HSE06 gives the H_i–H_i complex in theta-Al2O3 (charge -1, spin 1/2, about C1 symmetry, nucleus: O with 3 Al at 1.77 to 1.88 Å, 2.26 Å from the atom with the most spin) (remark: this charge is never the stable one) a spin-up minus spin-down p occupation in the atom's PAW sphere of 0.030 electrons.